Ni14FeMo in P4/mmm, neutral Vac(Ni) (site 5 of 5), 32-atom supercell, referenced to the pure elements | PBEsol | E_form: 1.84 eV